{"formula": "MgZnSe2", "sg": "P-4m2", "case": "Ba on Zn's site, an ordered alloy", "xc": "DD-RSH-CAM", "remark": "a lower state may be missing; a further charge may be stable", "highest stable defect charge state [e]": 2}